Computed values

## elementary step Ta(CH3O)2N(ad) → Ta(CH3O)N(ad) + CH3O(ad) on ε-TaN(10-11) terminated by N atoms
RPBE//rev-vdW-DF2 results
remark: this method puts whole depositions too far uphill
Δ_rE for separately adsorbed species: 0.15 eV

## SiO2-on-silicon system with (110) substrate orientation, Si atom (bonded to 3 Si at 2.35 to 2.40 Å; 2.2 Å from the defect's centre; 4.6 Å into the Si from the interface) at a Si vacancy (charge -1; spin moment 1 μB; 4.8 Å into the Si from the interface) in a stack
PBEsol ΔSCF on HSE06 geometries results
remark: atoms' shifts narrowly missed their lab check; one small model of the interface; includes a move of the unpaired electrons, which photoemission may not show; the frozen core made Si's shifts 12% too large in test molecules
screening part of the defect-induced Si 2p core-level shift (same atom, with vs. without the defect): -0.42 eV

## a-Ta2O5 (4.7 OH/nm²), reaction [C2H3O2]H* + Ru(EtCp)2 → [C2H3O2]Ru(EtCp)* + EtCpH (Ru(EtCp)2 = bis(ethylcyclopentadienyl)ruthenium) at a full inhibitor layer of acetic acid (bound by AcOH + OH* → C2H3O2* + H2O; 3.9 per nm²), 1.27 nm² cell, gas at 10 Pa
transition-state theory on optB88-vdW//r2SCAN+rVV10 results
remark: not checked against measurements; one patch of a glass that a learned potential made; the reference layer relaxed to a lower form; the slab has a lower form; with estimated vibrations
base-10 logarithm of the per-site net rate in s⁻¹ at 150 °C, assuming no competing reactions: -8.5
base-10 logarithm of the per-site net rate in s⁻¹ at 250 °C, assuming no competing reactions: -6.6
base-10 logarithm of the per-site net rate in s⁻¹ at 350 °C, assuming no competing reactions: -5.4

## gas-phase dissociative electron attachment e⁻ + HfCl3(OPh) → HfCl3 + OPh⁻
r2SCAN-D4//ωB97X-D3(BJ) results
remark: not checked against measurements
thermochemical onset at 0 K: 2.29 eV

## Si–Ge oxidation reaction between HO2⁻ and the Si(GeH3)2(OH)–GeH3 molecular cluster model of SiGe in aqueous solution, 3 further explicit waters, etchant at 1 mol/L, multistep oxidation
r2SCAN-D4/SMD//B3LYP-D4 results
remark: this method missed its lab check; ωB97M-V's barriers for Ge and SiGe are far above those from measured etch rates
activation free energy at 25 °C (largest rise from the reactants or any earlier minimum): 42.4 kJ/mol
log10 of the per-bond transition state theory rate in s⁻¹ at 25 °C in 1 M etchant: 5.4

## bare TiN(100), reaction RuCp2 → C10H9Ru* + H* (by C-H scission, with the H going to the surface's N; RuCp2 = bis(cyclopentadienyl)ruthenium) at a full inhibitor layer of pyridine (bound by pyridine → C5H4N* + ½ H2; 4.5 per nm²), less one molecule per cell,, 1.78 nm² cell
r2SCAN+rVV10 results
remark: an unconfirmed saddle; other bonds change too; the inhibitors move aside, over an unknown barrier
reacting H-N distance at the transition state: 1.26 Å
reacting C-H distance at the transition state: 1.55 Å
reacting C-Ti distance at the transition state: 2.39 Å

## SiH2(NMe2)2 adsorbed on bare Ru(0001), coverage 0.99 per nm², intact
r2SCAN+rVV10 results
remark: at best metastable, as a reacted form is lower in r2SCAN+rVV10
adsorption-induced deformation energy of the surface: 0.02 eV
deformation energy of the adsorbate: 0.15 eV
interaction energy of adsorbate and substrate frozen in their adsorbed geometries: -1.34 eV
non-local dispersion part of the adsorption energy: -0.68 eV

## orthorhombic Hf3As2 [Pnma, no. 62], r2SCAN structure, axes b < c < a
r2SCAN + Boltzmann transport with a constant mean free path results
remark: this method missed its lab check
weak-field ordinary Hall coefficient at 295 K with the magnetic field along the a axis: -5.47 ×10⁻¹⁰ m³/C
ordinary Hall coefficient for B ∥ b and ω_cτ ≪ 1 at 295 K (R_H < 0 for electrons): -20.6 ×10⁻¹⁰ m³/C
low-field ordinary Hall coeff. (295 K, B ∥ c, n-type negative): -0.032 ×10⁻¹⁰ m³/C
direction-averaged ordinary low-field Hall coefficient R_H at 295 K (negative for electrons): -8.69 ×10⁻¹⁰ m³/C